First-principles data

| Crystal | Symmetry | System | expt. | Functional | Result |
|---|---|---|---|---|---|
| Mg₂MnH₇ | P4₂nm | - | - | r2SCAN meta-GGA | volumetric mass density 2.52 g cm⁻³; formation energy ΔEcp relative to the most competing phases -5 meV atom⁻¹; cohesive energy 2.52 eV per atom |
| Cs₂Se | P4/mmm | - | Cs2Se (phase not stated): density = 4.39 g/cm³ (pycnometric) | rev-vdW-DF2 | volumetric mass density 3.89 g cm⁻³; formation energy ΔEcp relative to the most competing phases 69 meV atom⁻¹ |
| KScW₂O₈ | P2/c | - | - | r2SCAN meta-GGA | volumetric mass density 6.04 g cm⁻³; formation energy ΔEcp relative to the most competing phases 24 meV atom⁻¹; cohesive energy 6.30 eV per atom |
| Rb₂WO₄ | P3̄m1 | - | - | DFT (PBE) | volumetric mass density 4.40 g cm⁻³; formation energy ΔEcp relative to the most competing phases 16 meV atom⁻¹; cohesive energy 5.40 eV per atom |
| NaBeBO₃ | P1̄ | - | - | r2SCAN meta-GGA | volumetric mass density 2.58 g cm⁻³; formation energy ΔEcp relative to the most competing phases 31 meV atom⁻¹; cohesive energy 5.86 eV per atom |
| NaO3 | Pmmn | - | - | r2SCAN+rVV10 | volumetric mass density 2.26 g cm⁻³; formation energy ΔEcp relative to the most competing phases 58 meV atom⁻¹; cohesive energy 3.05 eV per atom |
| TaO2Cl | P21/c | - | - | r2SCAN meta-GGA | volumetric mass density 5.98 g cm⁻³; formation energy ΔEcp relative to the most competing phases 59 meV atom⁻¹; cohesive energy 6.33 eV per atom |
| CaBi₂HgO₄ | P4/mmm | - | - | r2SCAN+rVV10 | volumetric mass density 8.29 g cm⁻³; formation energy ΔEcp relative to the most competing phases 54 meV atom⁻¹; cohesive energy 4.06 eV per atom |
| LaB7C | P-3m1 | - | - | r2SCAN meta-GGA | volumetric mass density 4.55 g cm⁻³; formation energy ΔEcp relative to the most competing phases 204 meV atom⁻¹; cohesive energy 6.40 eV per atom |
| Co₂As | P6̄2m | - | Co2As (phase not stated): density = 8.28 g/cm³ | DFT (PBE) | volumetric mass density 8.80 g cm⁻³; formation energy ΔEcp relative to the most competing phases 85 meV atom⁻¹; cohesive energy 4.44 eV per atom; Fermi-level density of states 1.33 per eV per atom |
| La2CeO5 | P21/m | - | - | r2SCAN meta-GGA | volumetric mass density 6.50 g cm⁻³; formation energy ΔEcp relative to the most competing phases 11 meV atom⁻¹; cohesive energy 6.94 eV per atom |
| Th₂ReOs₃ | Cmcm | - | - | r2SCAN meta-GGA | volumetric mass density 17.58 g cm⁻³; cohesive energy 7.56 eV per atom; Fermi-level density of states 0.685 per eV per atom |
| FeScIrO6 | P42nm | - | - | r2SCAN+U | volumetric mass density 6.48 g cm⁻³; formation energy ΔEcp relative to the most competing phases 35 meV atom⁻¹; Fermi-level density of states 0.07 per eV per atom |
| CsUF4 | Pnma | - | - | r2SCAN meta-GGA | volumetric mass density 6.87 g cm⁻³; formation energy ΔEcp relative to the most competing phases -32 meV atom⁻¹; cohesive energy 5.27 eV per atom |
| SrMnZnGe2 | I-4m2 | - | - | r2SCAN meta-GGA | volumetric mass density 5.80 g cm⁻³; cohesive energy 3.32 eV per atom; Fermi-level density of states 0.365 per eV per atom |
| C15 Laves phase BaPd₂ | - | - | - | DFT (PBE) | volumetric mass density 8.82 g cm⁻³; formation energy ΔEcp relative to the most competing phases -152 meV atom⁻¹; cohesive energy 3.71 eV per atom; Fermi-level density of states 0.24 per eV per atom |
| EuPdSi | P2₁3 | - | - | r2SCAN meta-GGA | volumetric mass density 7.17 g cm⁻³; cohesive energy 4.50 eV per atom; Fermi-level density of states 0.48 per eV per atom |
| TmCuP₂Se₆ | P31c | - | - | DFT (PBE) | volumetric mass density 4.46 g cm⁻³; formation energy ΔEcp relative to the most competing phases 0 meV atom⁻¹ |
| CsMnO4 | I41/amd | - | CsMnO4 (Pnma): density = 3.507 g/cm³ | r2SCAN meta-GGA | volumetric mass density 3.64 g cm⁻³; formation energy ΔEcp relative to the most competing phases 3 meV atom⁻¹; cohesive energy 4.14 eV per atom |
| Ta₂CrB₆ | P6/mmm | - | - | r2SCAN meta-GGA | volumetric mass density 10.09 g cm⁻³; cohesive energy 6.88 eV per atom; Fermi-level density of states 0.20 per eV per atom |
| BaUO₃Br | I4mm | - | - | r2SCAN+rVV10 | volumetric mass density 6.56 g cm⁻³; formation energy ΔEcp relative to the most competing phases 188 meV atom⁻¹; cohesive energy 6.17 eV per atom |
| LiIrF₄ | I4̄2m | - | - | r2SCAN+U | volumetric mass density 6.70 g cm⁻³; formation energy ΔEcp relative to the most competing phases 63 meV atom⁻¹ |
| CaMgAl | Imma | no spin | - | r2SCAN meta-GGA | volumetric mass density 2.08 g cm⁻³; cohesive energy 2.67 eV per atom; Fermi-level density of states 0.549 per eV per atom |
| Mn₂F₇ | P1̄ | - | - | r2SCAN+U | volumetric mass density 3.50 g cm⁻³; formation energy ΔEcp relative to the most competing phases 47 meV atom⁻¹ |